Calculated properties

a film of cadmium tin phosphide (110) on InGaAs2(112) [zincblende (110)], lattice match 2 was studied in DFT-HSE06 (remark: not checked against measurements), where its valence band lineup (CdSnP2 measured from InGaAs2) equals -0.40 eV and its conduction band lineup (CdSnP2 measured from InGaAs2) equals 0.21 eV.

Fm-3m PbS(100) on Cmce Ba2PdF6(100) was studied in r²SCAN+rVV10 with HSE06 band edges, where its valence band lineup (PbS measured from Ba2PdF6) equals 3.03 eV.

Within r²SCAN+rVV10 with HSE06 band edges, a film of BaMg2Bi2(0001) on scandium chloride (0001) is found to have a valence band lineup (BaMg2Bi2 measured from ScCl3) of 4.98 eV and a conduction band lineup (BaMg2Bi2 measured from ScCl3) of 0.40 eV.

Within r²SCAN+rVV10, a film of InGaAs2(112) [zincblende (110)] on zinc tin arsenide (110), lattice match 2 (remark: not checked against measurements) is found to have a valence band lineup (InGaAs2 measured from ZnSnAs2) of -0.03 eV and a conduction band lineup (InGaAs2 measured from ZnSnAs2) of -0.07 eV.

Within r²SCAN+rVV10 with HSE06 band edges, a film of monoclinic zirconia(11-1) on SiC2N4(100) is found to have a valence band lineup (ZrO2 measured from SiC2N4) of 0.02 eV and a conduction band lineup (ZrO2 measured from SiC2N4) of -0.34 eV.

a film of copper indium telluride (110) on trigonal silica(01-11) was studied in r²SCAN+rVV10 with HSE06 band edges, where its valence band lineup (CuInTe2 measured from SiO2) equals 3.42 eV and its conduction band lineup (CuInTe2 measured from SiO2) equals -3.61 eV.

a film of CdZnTe2(100) [zincblende (110)] on indium antimonide (110) was studied in r²SCAN+rVV10 with dielectric-dependent hybrid r²SCAN band edges (remark: not checked against measurements), where its valence band lineup (CdZnTe2 measured from InSb) equals -0.83 eV and its conduction band lineup (CdZnTe2 measured from InSb) equals 0.91 eV.

a film of KDyS2(10-14) on NdPdBi(110) was studied in r²SCAN+rVV10 with HSE06 band edges (remark: 4f levels left out), where its valence band lineup (KDyS2 measured from NdPdBi) equals -2.60 eV and its conduction band lineup (KDyS2 measured from NdPdBi) equals 0.35 eV.

a film of Cu2ZnSiTe4(001) on SrCuAs(10-10) was studied in r²SCAN+rVV10 with HSE06 band edges, where its valence band lineup (Cu2ZnSiTe4 measured from SrCuAs) equals -0.77 eV and its conduction band lineup (Cu2ZnSiTe4 measured from SrCuAs) equals -0.41 eV.

P-4m2 AlGaAs2(112) [zincblende (110)] on I-42d CuInSe2(110), fit 2 was studied in DFT-HSE06 (remark: not checked against measurements), where its valence band lineup (AlGaAs2 measured from CuInSe2) equals -0.06 eV and its conduction band lineup (AlGaAs2 measured from CuInSe2) equals 0.97 eV.

a film of Ca5P3O12F(11-20) on rhombohedral indium monoselenide (0001) was studied in r²SCAN+rVV10 with HSE06 band edges, where its valence band lineup (Ca5P3O12F measured from InSe) equals -1.67 eV and its conduction band lineup (Ca5P3O12F measured from InSe) equals 4.75 eV.

Within r²SCAN+rVV10 with HSE06 band edges, Pm-3m SrTiO3(100) on P63/mmc SrCuAs(10-10) is found to have a valence band lineup (SrTiO3 measured from SrCuAs) of -3.40 eV and a conduction band lineup (SrTiO3 measured from SrCuAs) of -0.59 eV.

a film of cadmium oxide (100) on InGaN2(010) [wurtzite (10-10)] was studied in r²SCAN+rVV10 with HSE06 band edges, where its valence band lineup (CdO measured from InGaN2) equals -0.99 eV and its conduction band lineup (CdO measured from InGaN2) equals -1.70 eV.

Within r²SCAN+rVV10 with HSE06 band edges, a film of zinc thioaluminate (110) on cubic hafnium oxide (110) is found to have a valence band lineup (ZnAl2S4 measured from HfO2) of 1.26 eV and a conduction band lineup (ZnAl2S4 measured from HfO2) of -0.76 eV.

a film of cesium hexachloroplatinate (110) on sodium telluride (110) was studied in r²SCAN+rVV10 with HSE06 band edges, where its valence band lineup (Cs2PtCl6 measured from Na2Te) equals -1.95 eV and its conduction band lineup (Cs2PtCl6 measured from Na2Te) equals -1.52 eV.

a film of copper aluminum disulfide (110) on barium peroxide (001) was studied in r²SCAN+rVV10 with HSE06 band edges, where its valence band lineup (CuAlS2 measured from BaO2) equals 0.13 eV and its conduction band lineup (CuAlS2 measured from BaO2) equals -0.59 eV.

P-4m2 AlInAs2(001) [zincblende (100)] on Fm-3m SrO(100) was studied in r²SCAN+rVV10 with HSE06 band edges, where its valence band lineup (AlInAs2 measured from SrO) equals 2.36 eV and its conduction band lineup (AlInAs2 measured from SrO) equals -1.02 eV.

a film of gadolinium orthogallate (001) on Rb2PtS2(001) was studied in r²SCAN+rVV10 with HSE06 band edges (remark: 4f levels left out), where its valence band lineup (GdGaO3 measured from Rb2PtS2) equals -4.08 eV and its conduction band lineup (GdGaO3 measured from Rb2PtS2) equals -0.67 eV.

a film of rubidium selenide (110) on orthorhombic strontium zirconate (001) was studied in r²SCAN+rVV10 with HSE06 band edges, where its valence band lineup (Rb2Se measured from SrZrO3) equals 1.62 eV and its conduction band lineup (Rb2Se measured from SrZrO3) equals -1.06 eV.

Within r²SCAN+rVV10 with HSE06 band edges, a film of indium arsenide (110) on copper aluminum ditelluride (110), lattice match 3 (remark: this method missed its lab check) is found to have a valence band lineup (InAs measured from CuAlTe2) of 0.15 eV and a conduction band lineup (InAs measured from CuAlTe2) of -1.67 eV.

Within r²SCAN+rVV10 with HSE06 band edges, a film of aluminum arsenide (110) on hexagonal molybdenum disulfide (0001) is found to have a valence band lineup (AlAs measured from MoS2) of -0.05 eV and a conduction band lineup (AlAs measured from MoS2) of 0.49 eV.

Within r²SCAN+rVV10 with HSE06 band edges, F-43m CdSe(110) on Fm-3m CaF2(110) is found to have a valence band lineup (CdSe measured from CaF2) of 3.63 eV and a conduction band lineup (CdSe measured from CaF2) of -4.47 eV.

a film of silver gallium sulfide (103) on silver gallium selenide (103) was studied in r²SCAN+rVV10 with dielectric-dependent hybrid r²SCAN band edges (remark: not checked against measurements), where its valence band lineup (AgGaS2 measured from AgGaSe2) equals -0.51 eV and its conduction band lineup (AgGaS2 measured from AgGaSe2) equals 0.53 eV.

a film of indium fluoride (0001) on rhodium trifluoride (0001) was studied in r²SCAN+rVV10 with HSE06 band edges, where its valence band lineup (InF3 measured from RhF3) equals -2.95 eV and its conduction band lineup (InF3 measured from RhF3) equals 0.29 eV.